Simulation summary

NiPd2Ge4 (R-3m) by r2SCAN → formation energy from the elements -0.20 eV atom⁻¹
Zn2BeCl6 (C2/c) by r²SCAN+rVV10 → formation energy from the elements -1.50 eV atom⁻¹
CaHfSb (P4/nmm) by r²SCAN+rVV10 → formation energy from the elements -0.80 eV atom⁻¹
SrPdPtGe2 (P4/nmm) by r2SCAN → formation energy from the elements -0.81 eV atom⁻¹
LaCuMgFeO6 (Pc) by r²SCAN+U → formation energy from the elements -2.09 eV atom⁻¹
NpS (Fm-3m) by r2SCAN → formation energy from the elements -2.02 eV atom⁻¹
Y5Ni2As (I4/mcm) by r2SCAN → formation energy from the elements -0.59 eV atom⁻¹
YMg4Pt (Pmma) by r2SCAN → formation energy from the elements -0.48 eV atom⁻¹
La3AgAl3 (C2/m) by r2SCAN → formation energy from the elements -0.40 eV atom⁻¹
Na3PoS2 (Ibam) by r²SCAN+rVV10 → formation energy from the elements -0.97 eV atom⁻¹
NH4Mg(HSO4)(SO4)·2H2O (P-1) by r²SCAN+rVV10 → formation energy from the elements -1.36 eV atom⁻¹
Na3NdPm2Te6 (C2/m) by r²SCAN+rVV10 → formation energy from the elements -1.58 eV atom⁻¹
ZrTi3Sb4 (R3) by r2SCAN → formation energy from the elements -0.58 eV atom⁻¹
BaRh3Ge2 (P6/mmm) by r2SCAN → formation energy from the elements -0.71 eV atom⁻¹
Sr3Al2SnO9 (P-3m1) by r2SCAN → formation energy from the elements -2.71 eV atom⁻¹
Ca2Pd2Cu4P5 (I4/mmm) by r2SCAN → formation energy from the elements -0.64 eV atom⁻¹
Dy6SeO12 (R-3) by r2SCAN → formation energy from the elements -3.28 eV atom⁻¹
Tl2PbNpS4 (P2/m) by r²SCAN+rVV10 → formation energy from the elements -1.05 eV atom⁻¹
Hf4GeAs (P4/mcc) by r2SCAN → formation energy from the elements -0.79 eV atom⁻¹
Sc6AlAs2 (P-62m) by r2SCAN → formation energy from the elements -0.82 eV atom⁻¹
Cs3SrCr2Br9 (P-3m1) by r²SCAN+U+rVV10 → formation energy from the elements -1.70 eV atom⁻¹
K2Co3Se4 (Fmmm) by r2SCAN → formation energy from the elements -0.65 eV atom⁻¹
Pb5Cu(SeO3)4Cl4 (C2/c) by r²SCAN+U → formation energy from the elements -1.21 eV atom⁻¹
Cr3Pd12Zn (P4/mmm) by r2SCAN → formation energy from the elements -0.20 eV atom⁻¹